- Sc3ZrO (Cm), (100) surface: PET-MAD, on structures that it relaxed and DFT didn't (remark: on the Sc3Zr side of (100), with the saddle 0.47 eV below the gas) activation energy for dissociative chemisorption of NH3(g) (ML potential energies and geometries) 0.00 eV
- Ge1 La1(001) (Pnma, #62): PET-MAD, on structures that it relaxed and DFT didn't (remark: on (001), with the saddle 0.31 eV below the gas) activation energy for dissociative chemisorption of NH3(g) (ML potential energies and geometries) 0.00 eV
- ZrSiS (P4/nmm), (001) surface: PET-MAD, on structures that it relaxed and DFT didn't (remark: on (001), N next to Zr, H to S) activation energy for dissociative chemisorption of NH3(g) (ML potential energies and geometries) 1.43 eV, energy barrier for NH3(ads) dissociation from a machine learning force field (MLFF), with structures optimised by the same model 2.07 eV, transition-state energy ETS for dissociative adsorption of NH3 (ML force field for both relaxation and energies) 1.435 eV, E_ads(dissociated NH3, adjacent fragments, MLIP//MLIP) 1.43 eV
- Al3 Fe1 Mn2(103) (P4/mmm, #123): PET-MAD, on structures that it relaxed and DFT didn't (remark: on (103), N next to Al, H to Al and Fe) activation energy for dissociative chemisorption of NH3(g) (ML potential energies and geometries) 0.49 eV, energy barrier for NH3(ads) dissociation from a machine learning force field (MLFF), with structures optimised by the same model 1.04 eV, transition-state energy ETS for dissociative adsorption of NH3 (ML force field for both relaxation and energies) 0.494 eV
- Ce3 P2 Te1(10-12) (P-3m1, #164): PET-MAD, on structures that it relaxed and DFT didn't (remark: on (10−12), N next to Ce, H to Ce and P) activation energy for dissociative chemisorption of NH3(g) (ML potential energies and geometries) 0.34 eV, energy barrier for NH3(ads) dissociation from a machine learning force field (MLFF), with structures optimised by the same model 1.18 eV, transition-state energy ETS for dissociative adsorption of NH3 (ML force field for both relaxation and energies) 0.339 eV, E_ads(dissociated NH3, adjacent fragments, MLIP//MLIP) 0.20 eV